DFT results

zirconium disilicide (Cmmm) was studied in r²SCAN, where its electron-phonon mass enhancement parameter λ equals 0.365 and its electron MFP at 300 K equals 9.934 nm. Within MACE-MPA-0+D3(BJ) (machine-learned potential), BrH$_{2}$Lu (R$\bar{3}$m) is found to have a frequency of the lowest Γ-point optical mode (negative values denote imaginary frequencies) of 45.03 cm⁻¹. Within LAK, InTi$_{2}$Zn (P4/mmm) is found to have a near-Fermi-level density of states (DOS, window half-width ≈ 0.2 eV) of 1.076 states/eV per atom and a ⟨v$_{F}$⟩ of 2.294 10⁵ m/s. RhTa$_{3}$ (Pm$\bar{3}$n) was studied in LDA, where its atomic volume equals 16 Å3/atom. AlGaHgSe$_{3}$Te (P1) was studied in PBEsol, where its electron effective mass m* equals 0.13 m₀. Within PBEsol, Cu3Au-type Pt$_{3}$V (-2% uniaxial strain parallel to [111]) is found to have a calculated band gap E$_{g}$ of 0.0 eV. Within PBEsol, CdTe$_{4}$Zn$_{3}$ (R3m) (+4.5% uniaxial strain parallel to [11$\bar{2}$0]) is found to have a c of 42.54 Å, a ρ of 5.686 g/cm³, an average nearest-neighbor distance ⟨d$_{NN}$⟩ of 2.648 Å, a shortest Zn–neighbor distance in the first coordination shell of 2.623 Å, a longest Zn–neighbour distance in the first coordination sphere of 2.690 Å and an average strain perpendicular to the loading direction of -1.351 %. Within WC, AlGaLi$_{2}$O$_{4}$ (I$\bar{4}$) is found to have a calculated minimum direct energy gap of 4.020 eV. Within HSE06+D3(BJ), S$_{3}$Se$_{3}$Te$_{2}$W$_{4}$ (P1) is found to have a calculated band gap E$_{g}$ of 1.1 eV. Cu$_{6}$SSe$_{3}$ (R3) was studied in vdW-DF3-opt2, where its atomic volume equals 16 Å3/atom. AgCu7 (P4/mmm) was studied in HSE06 (remark: without LO-TO splitting), where its highest optical phonon frequency at Γ equals 229 cm⁻¹. Ca$_{4}$PbTe$_{5}$ (I4/mmm) was studied in PBEsol, where its atomic volume equals 32 Å3/atom.